CrCuGa₂ (No. 123) / DFT (r2SCAN) / ρλ figure of merit along the worst transport axis 17.1 ×10⁻¹⁶ Ω m²
ZrZn₃ (No. 194) / DFT (r2SCAN) / ρλ figure of merit along the worst transport axis 16.0 ×10⁻¹⁶ Ω m²
TiNi2Au (Pmmn) / DFT (r2SCAN) / ρλ figure of merit along the worst transport axis 21.7 ×10⁻¹⁶ Ω m²
HoAu₂Si₂ (No. 139) / DFT (r2SCAN) / ρλ figure of merit along the worst transport axis 18.3 ×10⁻¹⁶ Ω m²